DFT results

When N replacing O (next to 3 Mg and 1 Zn) in MgZn2O3 (space group P3m1, trigonal) (8.33% N substitution) is calculated with r2SCAN, the net magnetic moment of the simulation cell (spin only) is 1 μB.
We ran r²SCAN+SOC on the neutral Nb vacancy in Ta2NbC3 (space group P-3m1, trigonal) (24-atom cell, chemical potentials of the pure elements) (remark: doubtful: it includes the strain energy of another functional's geometry) and found that its E_f is 4.16 eV.